DFT results

r2SCAN predicts that Fe₂Pd₆B (space group #225) has a calculated density of 10.06 g/cm3, a signed distance to the hull of all other phases (positive above) of 34 meV atom⁻¹, a cohesive energy per atom of 4.63 eV per atom and a density of states at the Fermi level of 0.29 per eV per atom.

r2SCAN predicts that Y₂WN₄ (space group #62) (spin-restricted) has a calculated density of 6.43 g/cm3 and a cohesive energy per atom of 6.56 eV per atom.